{"formula": "zinc blende SiGe", "sg": "F4̄3m, no. 216", "case": "vanadium at an interstitial site, an ordered alloy, charge 0, spin 1/2, about C3v symmetry, nucleus: Si with 4 Ge at 2.39 to 2.40 Å, 4.6 Å from the atom with the most spin, mean of 6 alike", "xc": "hybrid DFT (HSE06)", "remark": "the ground state is unsure", "Voronoi spin population of the atom [electrons]": -0.006, "atomic s spin population ρs (PAW sphere) [electrons]": -0.002, "p-projected spin magnetization within the atom's PAW sphere [electrons]": -0.002}
{"formula": "zinc blende silicon carbide", "case": "Si_C center, 3C polytype, charge +1, spin 1/2, about Cs symmetry, nucleus: Si with 4 Si at 2.16 to 2.24 Å, part of the defect and with the most spin", "xc": "PBEsol on HSE06 geometries", "Voronoi spin population of the atom [electrons]": 0.192}
{"formula": "HfZrO₄ (HZO)", "sg": "Pc, no. 7", "case": "(W_Hf + Y_Hf) complex, polar orthorhombic phase, Hf and Zr in alternate (001) planes, charge 0, spin 1/2, about C1 symmetry, nucleus: Zr with 7 O at 2.02 to 2.27 Å, 3.41 Å from the atom with the most spin", "xc": "hybrid DFT (HSE06)", "Voronoi spin population of the atom [electrons]": 0.007, "atomic s spin population ρs (PAW sphere) [electrons]": 0.002, "d-projected spin magnetization within the atom's PAW sphere [electrons]": 0.005}
{"formula": "diamond-cubic germanium", "sg": "Fd3̄m, no. 227", "case": "(N_Ge + Si_Ge) complex, at the measured lattice, charge 0, spin 1/2, about Cs symmetry, nucleus: Ge with 4 Ge at 2.44 to 2.45 Å, 2.44 Å from the atom with the most spin", "xc": "hybrid DFT (HSE06)", "Voronoi spin population of the atom [electrons]": 0.042, "atomic s spin population ρs (PAW sphere) [electrons]": 0.001, "p-projected spin magnetization within the atom's PAW sphere [electrons]": 0.011, "d-projected spin magnetization within the atom's PAW sphere [electrons]": 0.004}
{"formula": "baddeleyite-type hafnium dioxide", "case": "(Sc_Hf + W_Hf) complex, charge -1, spin 1, about C1 symmetry, nucleus: Hf with 7 O at 2.04 to 2.25 Å, 3.42 Å from the atom with the most spin", "xc": "hybrid DFT (HSE06)", "Voronoi spin population of the atom [electrons]": 0.006, "d-projected spin magnetization within the atom's PAW sphere [electrons]": 0.005}
{"formula": "zinc-blende GaAs", "sg": "F-43m", "case": "N on As's site next to S on As's site, charge 0, spin 1/2, about Cs symmetry, nucleus: Ga with 1 N at 2.05 Å and 3 As at 2.48 to 2.51 Å, 3.38 Å from the atom with the most spin", "xc": "hybrid DFT (HSE06)", "remark": "this charge is never the stable one; probably depends on the cell's size", "Voronoi spin population of the atom [electrons]": 0.039, "atomic s spin population ρs (PAW sphere) [electrons]": 0.019, "p-projected spin magnetization within the atom's PAW sphere [electrons]": 0.015, "d-projected spin magnetization within the atom's PAW sphere [electrons]": 0.001}
{"formula": "tetragonal rutile stannic oxide", "case": "(Nb_Sn + Zn_Sn) complex, charge +1, spin 1, about C1 symmetry, nucleus: Sn with 6 O at 2.01 to 2.17 Å, 2.17 Å from the atom with the most spin, mean of 2 alike", "xc": "DD-PBE0 on HSE06 geometries", "Voronoi spin population of the atom [electrons]": -0.006}
{"formula": "cubic gallium(III) phosphide", "case": "Ru_Ga center, charge -1, spin 1, about C3v symmetry, nucleus: P with 4 Ga at 2.35 to 2.37 Å, 5.95 Å from the atom with the most spin, mean of 6 alike", "xc": "r²SCAN on HSE06 geometries", "remark": "the ground state is unsure", "Voronoi spin population of the atom [electrons]": 0.025}
{"formula": "cubic diamond (carbon)", "case": "Fe_C center, charge -1, spin 1/2, about C3v symmetry, nucleus: C with 3 C at 1.49 Å and 1 Fe at 1.75 Å, 1.75 Å from the atom with the most spin", "xc": "r²SCAN on HSE06 geometries", "Voronoi spin population of the atom [electrons]": 0.149}
{"formula": "α-gallium(III) nitride", "case": "(Mg_Ga + P_N) complex, charge 0, spin 1/2, about C3v symmetry, nucleus: Ga with 3 N at 1.92 to 1.95 Å and 1 P at 2.23 Å, 2.23 Å from the atom with the most spin, mean of 3 alike", "xc": "r²SCAN on HSE06 geometries", "Voronoi spin population of the atom [electrons]": 0.007}
{"formula": "sinoite (disilicon dinitride oxide)", "case": "(B_Si + O_N) complex, charge -1, spin 1/2, about C1 symmetry, nucleus: Si with 1 O at 1.65 Å and 3 N at 1.69 to 1.75 Å, 3.07 Å from the atom with the most spin", "xc": "hybrid DFT (HSE06)", "remark": "this charge is never the stable one", "Voronoi spin population of the atom [electrons]": 0.038, "atomic s spin population ρs (PAW sphere) [electrons]": 0.019, "p-projected spin magnetization within the atom's PAW sphere [electrons]": 0.018, "d-projected spin magnetization within the atom's PAW sphere [electrons]": 0.001}
{"formula": "silicon-I", "case": "(Bi_Si + Pt_Si) complex, charge 0, spin 1/2, about Cs symmetry, nucleus: Si with 3 Si at 2.34 Å and 1 Bi at 2.63 Å, 4.43 Å from the atom with the most spin", "xc": "PBEsol on HSE06 geometries", "remark": "the ground state is unsure", "Voronoi spin population of the atom [electrons]": 0.062}